Calculations on B3InP2Sb2 (P3m1, #156) with PET-OMat-S (machine-learned potential) yield a mean atomic volume of 18.4 Å³ per atom.
With LAK, we obtain for La7Tl (Fm-3m, #225) a DOS within ~0.2 eV of EF of 1.340 states/eV per atom.
Calculations on Cu3F2Se (Immm, #71) with DFT-r2SCAN yield a DOS within ~0.2 eV of EF of 0.260 states/eV per atom.
With DFT-HSE06, we obtain for AsCdSbSn (R3m, #160) a bulk elastic modulus of 44 GPa.
With DFT-r2SCAN, we obtain for AgGaSe4Zn2 (I-42m, #121) (uniaxially strained by -1.2% along [110]) a mean atomic volume of 23.7 Å³ per atom.
Calculations on AlGa2NP2 (Imm2, #44) (external pressure of 8 GPa) with DFT-r2SCAN yield a lowest optical-branch frequency at the BZ center (negative for an imaginary mode) of 90.80 cm⁻¹, an average κL at 300 K of 44.47 W m-1 K-1 and a directionally averaged lattice thermal conductivity at 300 K without isotope scattering of 45.82 W m-1 K-1.
Calculations on MgPd3Pt2 (P-3m1, #164) with DFT-PBEsol yield a lowest optical-branch frequency at the BZ center (negative for an imaginary mode) of 86.42 cm⁻¹.
Calculations on AlIn2Sr3 (P4/mmm, #123) with rev-vdW-DF2 (remark: doubtful) yield a DOS within ~0.2 eV of EF of 0.583 states/eV per atom.
With DFT-r2SCAN, we obtain for Br8MgPb2Zn (C2/m, #12) (remark: doubtful: it includes the strain energy of another functional's geometry) a ΔHf of -1.29 eV per atom.
With DFT-HSE06, we obtain for GeS3Se3Zr2 (P3m1, #156) (-1.5% biaxial strain parallel to (10-10)) a calculated min. direct gap of 1.404 eV.
Calculations on carbon (C) (R-3m, #166) (uniaxially strained by +1.2% along [0001]) with vdW-DF-C09 (remark: doubtful: the k-mesh, or the interpolation on it, may be too coarse; without LO-TO splitting) yield a highest optical phonon frequency at Γ of 1609 cm⁻¹. Experiment gives unstrained C (diamond, Fd-3m) a highest zone-centre phonon of 1332 cm⁻¹ (single crystal, Raman).
Calculations on silicon (Si) (Ia-3, #206) with modified Tersoff (force field) yield a lowest optical-branch frequency at the BZ center (negative for an imaginary mode) of 112.8 cm⁻¹.
With WC, we obtain for cubic perovskite RbZnF3 (Pm-3m) a calculated Eg of 3.67 eV.
With MACE-MPA-0 (machine-learned potential), we obtain for ordered Hf2In0.5Ga0.5 (C2/m, #12) (remark: without LO-TO splitting) a highest optical phonon frequency at Γ of 145 cm⁻¹.
Calculations on MnAgZnIn (P4mm) (-2.25% uniaxial strain along [110]) with PET-OMat-S (machine-learned potential) (remark: doubtful: it relaxed to a cell whose proportions differ from the given one's by over 8%; without LO-TO splitting) yield a highest optical phonon frequency at Γ of 204 cm⁻¹.
Calculations on Al4Ga3La2Zn (P-4m2, #115) with DFT-HSE06 yield a mean atomic volume of 20.4 Å³ per atom.